B2GP-PLYP-D3(BJ)//ωB97X-D3(BJ) gives gaseous W(CO)(NO)⁺ (triplet, cation of: carbonyl(nitrosyl)tungsten) (remark: the singlet is spin-contaminated, so the true gap is probably about twice this; a ground state's spin is unsure) an electronic energy of the singlet relative to the triplet of -0.35 eV.
r2SCAN-D4//ωB97X-D3(BJ) predicts that gaseous MoFCl2⁺ (triplet, cation of: dichlorofluoromolybdenum) (remark: the singlet is spin-contaminated, so the true gap is probably about twice this) has an electronic energy of the singlet relative to the triplet of 0.22 eV.
r2SCAN-D4//ωB97X-D3(BJ) predicts that gaseous TeS (name: tellurium monosulfide) (remark: the singlet is spin-contaminated, so the true gap is probably about twice this) has an electronic energy of the singlet relative to the triplet of 0.24 eV.
r2SCAN-D4//ωB97X-D3(BJ) gives gaseous NbCl2⁺ (triplet, cation of: niobium dichloride) (remark: the singlet is spin-contaminated, so the true gap is probably about twice this) an electronic energy of the singlet relative to the triplet of 0.29 eV.
r2SCAN-D4//ωB97X-D3(BJ) predicts that gaseous Ti(OEt)⁺ (triplet, cation of: ethoxotitanium) (remark: the singlet is spin-contaminated, so the true gap is probably about twice this) has an electronic energy of the singlet relative to the triplet of 0.46 eV.
ωB97M-V//ωB97X-D3(BJ) gives gaseous V(O)H (name: hydridooxovanadium) (remark: the singlet is spin-contaminated, so the true gap is probably about twice this) an electronic energy of the singlet relative to the triplet of 0.40 eV.
B2GP-PLYP-D3(BJ)//ωB97X-D3(BJ) predicts that gaseous Sn(allyl)⁻ (triplet, rearranged, anion of: (allyl)tin) has an electronic energy of the singlet relative to the triplet of 0.19 eV.
ωB97M-V//ωB97X-D3(BJ) gives gaseous TaH (name: tantalum monohydride) (remark: the singlet is spin-contaminated, so the true gap is probably about twice this; a ground state's spin is unsure) an electronic energy of the singlet relative to the triplet of 0.34 eV.
r2SCAN-D4//ωB97X-D3(BJ) gives gaseous V(SH)4⁻ (triplet, anion of: tetrakis(sulfanyl)vanadium) (remark: the singlet is spin-contaminated, so the true gap is probably about twice this) an electronic energy of the singlet relative to the triplet of 0.63 eV.
PBE0-D3(BJ)//ωB97X-D3(BJ) gives gaseous V(NEtMe)4⁻ (triplet, anion of: tetrakis(ethylmethylamido)vanadium) (remark: the singlet is spin-contaminated, so the true gap is probably about twice this) an electronic energy of the singlet relative to the triplet of 0.42 eV.
PBE0-D3(BJ)//ωB97X-D3(BJ) predicts that gaseous TaClBr⁺ (triplet, cation of: bromochlorotantalum) (remark: the singlet is spin-contaminated, so the true gap is probably about twice this) has an electronic energy of the singlet relative to the triplet of 0.21 eV.
r2SCAN-D4//ωB97X-D3(BJ) gives gaseous NbOCl (name: chlorooxoniobium) (remark: the singlet is spin-contaminated, so the true gap is probably about twice this) an electronic energy of the singlet relative to the triplet of 0.22 eV.
r2SCAN-D4//ωB97X-D3(BJ) predicts that gaseous Mo(O)H⁺ (triplet, cation of: hydridooxomolybdenum) (remark: the singlet is spin-contaminated, so the true gap may differ much) has an electronic energy of the singlet relative to the triplet of 0.16 eV.
PBE0-D3(BJ)//ωB97X-D3(BJ) predicts that gaseous NbBr2⁺ (triplet, cation of: niobium dibromide) (remark: the singlet is spin-contaminated, so the true gap is probably about twice this) has an electronic energy of the singlet relative to the triplet of 0.34 eV.
ωB97M-V//ωB97X-D3(BJ) predicts that gaseous Nb(O)H (name: hydridooxoniobium) (remark: the singlet is spin-contaminated, so the true gap is probably about twice this) has an electronic energy of the singlet relative to the triplet of 0.30 eV.
ωB97M-V//ωB97X-D3(BJ) gives gaseous TaCl3Br⁻ (triplet, anion of: bromotrichlorotantalum) (remark: the singlet is spin-contaminated, so the true gap may differ much; a ground state's spin is unsure) an electronic energy of the singlet relative to the triplet of 0.13 eV.
ωB97M-V//ωB97X-D3(BJ) gives gaseous Ru(EtCp)⁻ (triplet, anion of: (ethylcyclopentadienyl)ruthenium) (remark: the singlet is spin-contaminated, so the true gap is probably about twice this; a ground state's spin is unsure) an electronic energy of the singlet relative to the triplet of 0.18 eV.
ωB97M-V//ωB97X-D3(BJ) gives gaseous BH2⁻ (triplet, anion of: boron dihydride) (remark: a ground state's spin is unsure) an electronic energy of the singlet relative to the triplet of 0.00 eV.
PBE0-D3(BJ)//ωB97X-D3(BJ) predicts that gaseous RhOI (name: iodooxorhodium) (remark: the singlet is spin-contaminated, so the true gap is probably about twice this) has an electronic energy of the singlet relative to the triplet of 0.26 eV.
PBE0-D3(BJ)//ωB97X-D3(BJ) predicts that gaseous MoSF2 (name: difluorosulfidomolybdenum) (remark: the singlet is spin-contaminated, so the true gap may differ much) has an electronic energy of the singlet relative to the triplet of 0.26 eV.
ωB97M-V//ωB97X-D3(BJ) predicts that gaseous Ni(O2CH)2 (name: bis(formato)nickel) (remark: the singlet is spin-contaminated, so the true gap may differ much; a ground state's spin is unsure) has an electronic energy of the singlet relative to the triplet of 0.08 eV.
PBE0-D3(BJ)//ωB97X-D3(BJ) gives gaseous TiS (name: titanium monosulfide) (remark: the singlet is spin-contaminated, so the true gap is probably about twice this) an electronic energy of the singlet relative to the triplet of 0.47 eV.
B2GP-PLYP-D3(BJ)//ωB97X-D3(BJ) predicts that gaseous Ti(NH2)⁻ (triplet, anion of: amidotitanium) (remark: the singlet is spin-contaminated, so the true gap is probably about twice this) has an electronic energy of the singlet relative to the triplet of 0.47 eV.
ωB97M-V//ωB97X-D3(BJ) gives gaseous PdF4 (name: palladium tetrafluoride) (remark: the singlet is spin-contaminated, so the true gap is probably about twice this) an electronic energy of the singlet relative to the triplet of 0.17 eV.
B2GP-PLYP-D3(BJ)//ωB97X-D3(BJ) gives gaseous MoOCl(OMe) (name: chloro(methoxo)oxomolybdenum) (remark: the singlet is spin-contaminated, so the true gap may differ much) an electronic energy of the singlet relative to the triplet of 0.21 eV.
PBE0-D3(BJ)//ωB97X-D3(BJ) predicts that gaseous Sc(MeCp) (name: (methylcyclopentadienyl)scandium) (remark: the singlet is spin-contaminated, so the true gap is probably about twice this) has an electronic energy of the singlet relative to the triplet of 0.21 eV.
ωB97M-V//ωB97X-D3(BJ) predicts that gaseous TiF(NH3)⁻ (triplet, anion of: amminefluorotitanium) (remark: the singlet is spin-contaminated, so the true gap is probably about twice this) has an electronic energy of the singlet relative to the triplet of 0.42 eV.
PBE0-D3(BJ)//ωB97X-D3(BJ) gives gaseous ReMe3 (name: trimethylrhenium) (remark: the singlet is spin-contaminated, so the true gap is probably about twice this) an electronic energy of the singlet relative to the triplet of 0.37 eV.
ωB97M-V//ωB97X-D3(BJ) predicts that gaseous Si(NHMe)⁻ (triplet, anion of: (methylamido)silicon) (remark: a ground state's spin is unsure; the ion is at best metastable) has an electronic energy of the singlet relative to the triplet of -0.05 eV.
B2GP-PLYP-D3(BJ)//ωB97X-D3(BJ) gives gaseous TeF⁺ (triplet, cation of: tellurium monofluoride) (remark: the singlet is spin-contaminated, so the true gap is probably about twice this) an electronic energy of the singlet relative to the triplet of 0.37 eV.
PBE0-D3(BJ)//ωB97X-D3(BJ) predicts that gaseous Fe(CO)3(PH3) (name: tricarbonyl(phosphine)iron) (remark: a ground state's spin is unsure) has an electronic energy of the singlet relative to the triplet of 0.47 eV.
ωB97M-V//ωB97X-D3(BJ) gives gaseous WCl3(OH) (name: trichloro(hydroxo)tungsten) (remark: the singlet is spin-contaminated, so the true gap is probably about twice this) an electronic energy of the singlet relative to the triplet of 0.31 eV.